Calculated properties

HSE06 run on ordered Mg0.75Cd0.25Te [P-43m, no. 215], iridium substitutional on magnesium (Ir_Mg), an ordered alloy (remark: a charge may not be stable) finished: max. stable charge state q = 2 e
r2SCAN with HSE06 band edges run on zircon (ZrSiO4), ruthenium substitutional on silicon (Ru_Si) (remark: a further charge may be stable; the carriers may be the host's own; a charge may not be stable) finished: max. stable charge state q = 3 e, lower limit of the stable charge states = -4 e
r2SCAN with HSE06 band edges run on ordered Ga0.25Al0.75P [P-43m, no. 215], sodium substitutional on gallium (Na_Ga), an ordered alloy finished: max. stable charge state q = 1 e, lower limit of the stable charge states = -2 e
DD-RSH-CAM run on ordered In0.75Al0.25As [P-43m, no. 215], vanadium substitutional on indium, an ordered alloy (remark: this method missed its lab check) finished: max. stable charge state q = 0.00 e, lower limit of the stable charge states = -1 e